First-principles data

compound, space group, case, theory, remark, result
Al2GaPSbAs, P1, -, r2SCAN+rVV10, -, volume 23.7 Å³/atom
MoW2, I4/mmm, "(001) slab, 9.4 Å film", WC, -, density of states within about 0.2 eV of the Fermi level 0.975 states/eV per atom
Li2NbBiO6, R-3, -, LDA, -, hole mass (harmonic mean over directions) 2.171 m_e
Na6ZnSn2, C2/m, "(010) surface, 10.9 Å film", LDA, doubtful, work function 3.38 eV